Computed values

AlCl/D0_23-ZrAl3(110) (Al-terminated) by detailed balance with unit sticking on r2SCAN+rVV10//rev-vdW-DF2 (remark: the same calculation in rev-vdW-DF2 missed its lab check on binding energies; some starts fell apart, so it may be short-lived) -> log10 of the desorption rate constant in s⁻¹ at 200 °C -8.6, log10 of the desorption rate constant in s⁻¹ at 300 °C -4.4, log10 of the desorption rate constant in s⁻¹ at 400 °C -1.5
C2H2 adsorbed on the Al-terminated Ni2Al3(10-11) surface by detailed balance with unit sticking on RPBE//rev-vdW-DF2 (remark: the same calculation in rev-vdW-DF2 missed its lab check on binding energies) -> log10 of the desorption rate constant in s⁻¹ at 200 °C -6.8, log10 of the desorption rate constant in s⁻¹ at 300 °C -2.7, log10 of the desorption rate constant in s⁻¹ at 400 °C 0.3
Ni(acac)2 adsorbed on Ni/Si-terminated NiSi(010) (axes b < a < c), acac: acetylacetonate by detailed balance with unit sticking on rev-vdW-DF2 (remark: this method missed its lab check on binding energies) -> log10 of the desorption rate constant in s⁻¹ at 200 °C -20.8, log10 of the desorption rate constant in s⁻¹ at 300 °C -13.8, log10 of the desorption rate constant in s⁻¹ at 400 °C -9.0
CH3CHCHC(CH3)O on Al/Ru-terminated RuAl(110) by detailed balance with unit sticking on r2SCAN+rVV10//rev-vdW-DF2 (remark: the same calculation in rev-vdW-DF2 missed its lab check on binding energies; the slab's lower magnetic state isn't used) -> log10 of the desorption rate constant in s⁻¹ at 200 °C -8.8, log10 of the desorption rate constant in s⁻¹ at 300 °C -3.9, log10 of the desorption rate constant in s⁻¹ at 400 °C -0.5
Hf(CH3O)(MeCp)2(CH3) adsorbed on Si-terminated HfSi(210) (axes b < c < a) by detailed balance with unit sticking on r2SCAN+rVV10//rev-vdW-DF2 (remark: the same calculation in rev-vdW-DF2 missed its lab check on binding energies) -> log10 of the desorption rate constant in s⁻¹ at 200 °C 0.1, log10 of the desorption rate constant in s⁻¹ at 300 °C 3.8, log10 of the desorption rate constant in s⁻¹ at 400 °C 6.3
Al(N(CH3)2)2(Me-amd)(ads) on NiAl(110) (Al/Ni termination), Me-amd: N,N'-dimethylacetamidinate by detailed balance with unit sticking on r2SCAN+rVV10//rev-vdW-DF2 (remark: the same calculation in rev-vdW-DF2 missed its lab check on binding energies) -> log10 of the desorption rate constant in s⁻¹ at 200 °C -2.7, log10 of the desorption rate constant in s⁻¹ at 300 °C 1.8